Calculations on rock salt barium sulfide with r2SCAN0 yield a calculated energy band gap of 3.99 eV. Experimentally, BaS (Fm-3m) has a band gap of 3.78 eV.